First-principles data

## Sc3AlInN5 (No. 8)
B3LYP results
remark: doubtful: it includes the strain energy of another functional's geometry
E_mix (ref. Sc3In2N5 and Sc3Al2N5, both C2/m): 28.09 meV per atom